When a neutral Al-on-Hf antisite (6-fold site) in Hf2Al2Si2C5 [R3m] (44-atom cell) is calculated with DFT (PBEsol), the DOS within ~0.4 eV of E_F is 0.152 states/eV per atom. We ran HISS on a Pt-on-Ag substitution (site 2 of 8) in Ag8CuIn5 [P3m1] (12.5% Pt substitution) and found that its DOS within ~0.4 eV of E_F is 0.262 states/eV per atom. When Ag substituting for Pd in LaPd [Pnma] (1 in 16) is calculated with hybrid DFT (HSE06), the DOS within ~0.4 eV of E_F is 0.608 states/eV per atom. When Sb substituting for Mg in MgLa2MoO6 [C2/m] (1 in 4) is calculated with HSEsol, the DOS within ~0.4 eV of E_F is 0.014 states/eV per atom, the total magnetic moment per cell is 9 μB and the maximum local spin moment is 1.711 μB.